crystal, symmetry, functional, remark, highest-frequency Γ mode without LO–TO splitting [cm^-1]
InGa2As2Sb, P3m1, MACE-MPA-0 (machine-learned potential), without LO-TO splitting, 230